DFT results

SbH₃ on the hydroxylated (0001) face of alpha-phase Al₂O₃ bearing 15.3 bridging OH nm⁻², intact molecule, surface coverage 0.73 nm^-2 by r2SCAN+rVV10 => energy cost of deforming the surface to its adsorbed geometry 0.01 eV, energy cost of distorting the adsorbate from its free geometry to its adsorbed geometry 0.00 eV, interaction energy of the strained adsorbate and surface in the distortion/interaction analysis -0.42 eV, nonlocal correlation contribution to the adsorption energy (dispersion) -0.19 eV, ZPE change on adsorption 0.04 eV, maximum harmonic frequency of the adsorbate 1951 cm⁻¹